Calculated properties

An O atom (neighbours In at 2.12 Å (which has 5 O), In at 2.19 Å (4 O), In at 2.33 Å (5 O), Zn at 2.37 Å (4 O); 2.43 Å from the defect) at an O vacancy (charge +2; the missing O was bonded to 3 In; nearest metals In at 2.3 Å, In at 2.5 Å, In at 2.8 Å, In at 3.2 Å and In at 3.2 Å) in amorphous In-Zn-O with In:Zn = 5:1 was studied in HSE06 ΔSCF on r2SCAN geometries (remark: not checked against measurements; a learned potential made the glass; without the cell's charged background, about 0.2 eV higher per unit of positive charge), where its O 1s BE shift vs. mean O BE of the defect-free film equals 1.14 eV.
Within r2SCAN+rVV10, a short-circuited RuO2(100)/Hf0.5Zr0.5O2(001)/RuO2(100) capacitor with a polar Pca2_1 film and O-terminated electrodes (8 cation planes thick, ordered alloy, rutile RuO2 strained to fit the film, abrupt single-domain model, polarization counted from cubic fluorite, with 1/2 H added for each outermost cation at its top interface, polarized away from the top interface, planes counted from the interface that the polarization points away from) (remark: not checked against measurements) is found to have a DOS at the Fermi level in cation layer 1 of 0.031 per eV per cation, a DOS at the Fermi level in cation layer 2 of 0.0016 per eV per cation, a DOS at the Fermi level in cation layer 3 of 0.00014 per eV per cation, a DOS at the Fermi level in cation layer 4 of 1.1e-05 per eV per cation, a DOS at the Fermi level in cation layer 5 of 1.3e-05 per eV per cation and a DOS at the Fermi level in cation layer 6 of 0.00016 per eV per cation.
The band of the O-H stretch of hydrogen-bonded OH bonded to Si (the lower in wavenumber of 2 such; one mode per cell) at the reacting site before the step O-H* + SiMe3(OEt) → O-SiMe2(OEt)* + CH4 on amorphous SiO2 surface carrying 4.1 × 10¹⁴ OH/cm² (cell area 1.5 nm²) was studied in DFT-PBEsol (remark: not checked against measurements; one small patch, and a learned potential made the glass; rough, from few k-points), where its in-plane infrared intensity I_x + I_y per cell equals 2600 km/mol.
Within G0W0@ωB97X-D3(BJ)//ωB97X-D3(BJ), gaseous ZnMe(NHtBu) (name: (tert-butylamido)(methyl)zinc) is found to have a vertical ionization energy from occupied level 1 (counted from the HOMO, degenerate levels as one) of 8.1 eV.
An ordered monolayer of the alcohol C10H5F17O (R-OH → RO* + ½ H2, R = 1H,1H,2H,2H-perfluorodecyl) on pristine Rh(111) (areal density 3.22 nm⁻², 2-molecule supercell) was studied in rev-vdW-DF2 (remark: this kind of calculation missed its lab check; such changes were mostly too negative), where its work-function modification Δϕ due to the coating equals -0.10 eV.
Within optB88-vdW on rev-vdW-DF2 geometries, an ordered monolayer of the sulfonic acid C18H38O3S (R-SO3H → RSO3* + H*, R = octadecyl, H* on a surface anion) on clean wz-ZnO(10-10) surface (areal density 2.98 nm⁻², 1-molecule supercell) (remark: not checked against measurements) is found to have an energy of reaction per attached molecule starting from the unfunctionalised substrate and the gas (negative if downhill) of -4.84 eV.
An O atom (bonded to 1 In and 2 Ga; 2.70 Å from the defect) at interstitial H (charge -1; as H on metal; nearest metals Ga at 1.5 Å, In at 2.5 Å, Ga at 2.6 Å, Ga at 3.1 Å and In at 3.4 Å) in amorphous In-Ga oxide (In:Ga = 2:1) was studied in LAK on r2SCAN geometries (remark: such values missed their lab check; a learned potential made the glass; usually not the lowest form at this charge; includes a lasting rearrangement of the glass), where its nuclear quadrupole coupling constant C_Q of ¹⁷O equals 5.97 MHz.
Within DFT-r2SCAN, interstitial O in amorphous InGaZnO4 (charge -2, as an oxide ion, with O bonded to Zn at 1.91 Å, Zn at 1.95 Å, In at 2.12 Å) (remark: a learned potential made the glass) is found to have a harmonic frequency of the defect's highest localized mode with the host clamped of 579 cm⁻¹ and a Bader partial charge on that oxygen of -1.27 e.
the antipolar Pbca phase of HfO2 with 6.25% Sn substitution on the cation sublattice (in-plane cell vectors of the polar phase's (111) plane scaled by 0% biaxial strain, own orientation of lowest energy, one special quasi-random Hf30Sn2O64 cell) was studied in HSE06 on r2SCAN+rVV10 geometries (remark: not checked against measurements), where its energy relative to the polar orthorhombic Pca2_1 film equals -11.8 meV per formula unit.
Within DFT-r2SCAN, K on Ta's site in amorphous Ta39Al14N47 (mean over sites) (remark: not checked against measurements; a learned potential made the glass; some hops don't start from their lowest state; some hops differ from the host atom's; only 2 sites gave a value; sites were chosen for an easy hop of the host's atom) is found to have a binding energy to a neighboring Ta vacancy (positive = attractive) of -0.19 eV.
Pd diffusion along the Σ11 symmetric tilt grain boundary of fcc Ir with boundary plane (113) and tilt axis [1-10] was studied in DFT-r2SCAN (remark: this method missed its lab check), where its Pd_Ir–V_Ir pair migration barrier along [1-10] equals 1.45 eV and its Pd_Ir–V_Ir pair migration barrier along [33-2] equals 2.50 eV.
Within HISS + one-dimensional multiphonon theory with HSE06 coupling, the H_i–Ca_Al complex in AlN (total magnetization (μB): 1 for q = -1, 0 for q = -2) (remark: one charge is never the lowest (negative U); the pair isn't bound at some charges; from an extrapolated curve; other routes probably dominate; depends on where the coupling is taken; such values missed their lab check badly, and real capture can be far faster) is found to have a direct NMP hole capture cross section, 300 K, charge state -2 of 5.2e-21 cm².